r2SCAN gives Ag substituting for Au (next to 9 Au and 1 In) in Au5In in P4/mmm (1 in 20) an electronic density of states near the Fermi level (within about 0.4 eV) of 0.316 states/eV per atom.
HSE06+D3 predicts that a two-dimensional (2D) nanosheet of Sn3S4Se2 in R3, rhombohedral (number of layers: 3) has a cleavage energy of 0.22 J m-2.
HSEsol predicts that La2FeZnC in P4/mmm, tetragonal has a bulk modulus of 99 GPa.
HISS gives a two-dimensional (2D) nanosheet of As2Se3 (arsenic triselenide) in P-3m1, trigonal (number of layers: 3) an electron affinity χ of 4.44 eV.
r2SCAN gives a neutral Ag vacancy defect in KAgO2 in Pmmm, orthorhombic (pure-element reservoirs, 32-atom supercell) a formation enthalpy of 4.10 eV.
r2SCAN predicts that Au8Sn in I4/mmm has an electronic density of states near the Fermi level (within about 0.2 eV) of 0.284 states/eV per atom.
PET-OMat-S (machine-learned potential) predicts that CaMnRhP2 in I-4m2 has a c44 of 72.94 GPa, a polycrystalline Poisson's ratio ν (Hill average) of 0.179, a longitudinal sound velocity vl (polycrystalline) of 5.668 km/s, a transverse sound velocity vt of the polycrystalline aggregate of 3.542 km/s and a ΘD (elastic) of 465.3 K.
r²SCAN+D3(BJ) predicts that Sr-site Rb in Sr2SnO4 (strontium orthostannate) in Cmce, orthorhombic (1 of 8 replaced) has a M_tot per cell of 1 μ_B and a maximum spin magnetic moment on a single atom of 0.574 μ_B.
r²SCAN+D3(BJ) predicts that B substituting for Sn in alpha-SnO in P4/nmm (1 in 16) has an energy of substitution of 0.08 eV.
PBEsol predicts that a (100)-cut slab of MgMnGe (about 8 Å thick, with indium in place of the outermost magnesium) has a work function Φ of 4.53 eV.
MACE-MPA-0 (machine-learned potential) predicts that O-site Cl (site 1 of 3) in Ba2CuSi2O7 in P-421m, tetragonal (1 of 28 replaced) has an energy of substitution of 3.46 eV.
HSE06+D3 gives a two-dimensional (2D) nanosheet of HfZrSnSe6 in R3, rhombohedral (number of layers: 2) an ionization energy of 6.40 eV.